When the surface reaction Ru(acac)3(ads) → Ru(acac)2(ads) + acac(ads) on Ru(10-15) at an initial B coverage of 10.6 nm⁻² (1.69 nm² cell, acac: acetylacetonate) is calculated with optB88-vdW//rev-vdW-DF2 (remark: the same calculation in rev-vdW-DF2 missed its lab check on clean surfaces' barriers; the surface itself rearranges; the search may have missed a lower arrangement of the layer; the clean surface was searched harder than the layer; DFT didn't follow the whole path; it binds differently on the clean surface), the energy of the transition state less that on the clean surface, both relative to the gas is 2.42 eV.
We ran rev-vdW-DF2 on HCOOH* dissociation to HCOO* and H* on the Mo(321) surface at a Cp precoverage of 2.4 nm⁻² (1.67 nm² cell) (remark: this method missed its lab check on clean surfaces' barriers; the layer has a lower arrangement that the search missed; the clean surface's cell may differ in width) and found that its energy of the transition state less that on the clean surface, both relative to the gas is -0.20 eV.
When the reaction Rh(acac)(cod)* → Rh(cyclo[CCH2CH2CHCHCH2CH2CH])(acac)* + H* on Rh(211) precovered with 5.6 Al per nm² (1.78 nm² cell, acac: acetylacetonate, cod: 1,5-cyclooctadiene) is calculated with RPBE//rev-vdW-DF2 (remark: the clean surface was searched harder than the layer), the energy of the transition state less that on the clean surface, both relative to the gas is 0.00 eV.
We ran r2SCAN+rVV10//rev-vdW-DF2 on the SiH2I2* → SiH2I* + I* step on Si-terminated t-WSi2(112) at a CH3 precoverage of 4.8 nm⁻² (1.24 nm² cell) (remark: the same calculation in rev-vdW-DF2 missed its lab check on clean surfaces' barriers; the barrier may be too high, as the path starts above the reactants' lowest state; the surface itself rearranges; the layer rearranges into a higher form than its reference, and a lower one may exist; it binds differently on the clean surface) and found that its energy of the transition state less that on the clean surface, both relative to the gas is 1.50 eV.
When the cleavage of (CH3)3CNH2* into CH3C(CH2)(CH3)NH2* and H* on the (111) face of iridium predosed with 2.5 Me-amd per square nanometre (1.61 nm² cell, Me-amd: N,N'-dimethylacetamidinate) is calculated with rev-vdW-DF2 (remark: this method missed its lab check on clean surfaces' barriers; the clean surface's cell may differ in width), the energy of the transition state less that on the clean surface, both relative to the gas is 0.71 eV.
We ran r2SCAN+rVV10//rev-vdW-DF2 on Al(C2H5)3* → Al(C2H5)2* + C2H5* on C2H5-precovered (5.2 nm⁻²) Al/Sc-terminated Al3Sc(111) (1.16 nm² cell) (remark: the same calculation in rev-vdW-DF2 missed its lab check on clean surfaces' barriers; the layer rearranges into a higher form than its reference, and a lower one may exist; it binds differently on the clean surface) and found that its energy of the transition state less that on the clean surface, both relative to the gas is 2.61 eV.
When the SiH2I2* → SiHI2* + H* step on Si-terminated t-MoSi2(112) at a CO precoverage of 9.7 nm⁻² (1.24 nm² cell) is calculated with r2SCAN+rVV10//rev-vdW-DF2 (remark: the same calculation in rev-vdW-DF2 missed its lab check on clean surfaces' barriers; the layer has a lower arrangement that the search missed; the surface itself rearranges; counts from the reactant's rearranged layer; the top may be too high, as its layer is in a higher form than the reactant's; may include a further rebuilding of the surface; the clean surface was searched harder than the layer; it binds differently on the clean surface), the energy of the transition state less that on the clean surface, both relative to the gas is 3.59 eV.
We ran RPBE//rev-vdW-DF2 on SiH2Cl2* → SiHCl2* + H* on the Si-terminated CoSi2(111) surface with 3.6 CO/nm² preadsorbed (1.12 nm² cell) (remark: the clean surface's value is doubtful; it binds differently on the clean surface) and found that its energy of the transition state less that on the clean surface, both relative to the gas is 0.66 eV.
When the elementary step SiCl2* → SiCl* + Cl* on the Si termination of Mo3Si(110) at 14.8 nm⁻² N precoverage (1.35 nm² cell) is calculated with RPBE//rev-vdW-DF2 (remark: the layer has a lower arrangement that the search missed; the surface itself rearranges; may include a further rebuilding of the surface), the energy of the transition state less that on the clean surface, both relative to the gas is 0.57 eV.
When the reaction Co(Me-amd)2* → Co(CH3NC(CH3)NCH2)(Me-amd)* + H* on Co/Si-terminated CoSi(100) precovered with 3.8 I per nm² (1.56 nm² cell, Me-amd: N,N'-dimethylacetamidinate) is calculated with RPBE//rev-vdW-DF2 (remark: the barrier may be far too high, as the path may not begin at the reactant's lowest pose; the search may have missed a lower arrangement of the layer; the clean surface was searched harder than the layer; it binds differently on the clean surface), the energy of the transition state less that on the clean surface, both relative to the gas is 2.31 eV.
When the SiH2I–I bond-breaking step SiH2I2* → SiH2I* + I* on Si-terminated C54-TiSi2(111) with 5.9 I nm⁻² preadsorbed (1.36 nm² cell) is calculated with r2SCAN+rVV10//rev-vdW-DF2 (remark: the same calculation in rev-vdW-DF2 missed its lab check on clean surfaces' barriers; the layer has a lower arrangement that the search missed; the surface itself rearranges; the clean surface was searched harder than the layer; it binds differently on the clean surface), the energy of the transition state less that on the clean surface, both relative to the gas is 1.09 eV.
We ran rev-vdW-DF2 on the reaction Ni(dmap)2* → Ni(CH3N(CH3)CHCH(CH3)O)(dmap)* + H* on Ni/Si-terminated NiSi(111) precovered with 5.2 Cl per nm² (1.54 nm² cell, dmap: 1-dimethylamino-2-propoxide) (remark: this method missed its lab check on clean surfaces' barriers; the layer rearranges into a higher form than its reference, and a lower one may exist; the search may have missed a lower arrangement of the layer; the clean surface was searched harder than the layer) and found that its energy of the transition state less that on the clean surface, both relative to the gas is 1.03 eV.
We ran RPBE//rev-vdW-DF2 on the reaction SiH4* + F* → SiH3* + HF* on Si-terminated MnP-type RhSi(011) (axes b < a < c) precovered with 10.1 F per nm² (1.58 nm² cell) (remark: the layer has a lower arrangement that the search missed; the barrier may be too high, as the path starts above the reactants' lowest state; the surface itself rearranges; the layer rearranges into a lower form than its reference; may include a further rebuilding of the surface; it binds differently on the clean surface; the clean surface's value is doubtful) and found that its energy of the transition state less that on the clean surface, both relative to the gas is 2.23 eV.
We ran rev-vdW-DF2 on the reaction PtCl2(CO)2* → PtCl2(CO)* + CO* on Si-terminated PtSi(011) (axes b < a < c) precovered with 5.7 Cl per nm² (1.58 nm² cell) (remark: this method missed its lab check on clean surfaces' barriers; the saddle has no imaginary mode on a rigid slab; the surface itself rearranges; the layer rearranges into a higher form than its reference, and a lower one may exist; it binds differently on the clean surface; the clean surface's value is doubtful) and found that its energy of the transition state less that on the clean surface, both relative to the gas is 2.39 eV.
When the reaction Ni(acac)2* → Ni(acac)* + acac* on Al/Ni-terminated NiAl(110) precovered with 21.9 Ni per nm² (1.64 nm² cell, acac: acetylacetonate) is calculated with rev-vdW-DF2 (remark: this method missed its lab check on clean surfaces' barriers; only an estimate, as no saddle converged; it binds differently on the clean surface; the clean surface's value is doubtful), the energy of the transition state less that on the clean surface, both relative to the gas is -0.74 eV.